DFT results

Sn dopant on the Zn sublattice at the (21-30)-plane 180° domain wall in wurtzite ZnO, IDB* model, kink interval 2½ cells, step mechanism: kink motion, charge: +2, wall area per defect: 89 Å² by PBEsol on r2SCAN+rVV10 geometries (remark: not checked against measurements) -> energy barrier for moving the defect-free domain wall over the same wall area 0.482 eV
W in place of Hf at the 180° domain wall on (100) in polar orthorhombic (Pca21) HfO2, with the tetragonal pattern reversed and the polar layers in register, charge +2, defect at (0, 0, 0) of the non-polar parent's cell, one defect per 51 Å² of wall, wall moving with oxygen crossing the cation plane by HSE06 on r2SCAN+rVV10 geometries (remark: not checked against measurements) -> energy barrier for moving the defect-free domain wall over the same wall area 0.097 eV
Ge in place of Ga at the 180° domain wall on (21-30) in wurtzite GaN, an IDB* with a kink every 2½ cells, whose step moves those kinks, charge +1, one defect per 87 Å² of wall by r2SCAN+rVV10 (remark: not checked against measurements) -> energy barrier for moving the defect-free domain wall over the same wall area 1.138 eV
substitutional Sr on the Hf site at the 90° head-to-tail (011) domain wall of orthorhombic Pca2_1 HfO2, twin law (a,c,b) exchanging the b and c axes, defect in the -2 charge state at (0, 0, 0) of the nonpolar parent structure, one every 74 Å² of wall, wall migration path keeping each O in its own cation tetrahedron by r2SCAN+rVV10 (remark: not checked against measurements) -> energy barrier for moving the defect-free domain wall over the same wall area 0.069 eV
Mn in place of Ti paired with a vacancy of O at the 180° domain wall on (100) in tetragonal BaTiO3, with a and b clamped to SrTiO3, charge 0, defect at (0.5, 0.5, 0.5) and (0.5, 0.5, 0) of the non-polar parent's cell, one defect per 65 Å² of wall, wall moving held flat by r2SCAN+rVV10 (remark: not checked against measurements) -> energy barrier for moving the defect-free domain wall over the same wall area 0.321 eV
vacant O site at the 180° domain wall lying in the (100) plane of the polar o-phase (Pca2₁) of HfO2, tetragonal mode preserved across the wall, polar layers in registry, charge state +1, defect at (0.25, 0.75, 0.25) in the nonpolar parent cell, 3-fold coordinated O site, one defect per 51 Å² of wall, wall motion with O remaining inside its cation tetrahedron by r2SCAN+rVV10 (remark: not checked against measurements; depends on the cell's width) -> energy barrier for moving the defect-free domain wall over the same wall area 0.308 eV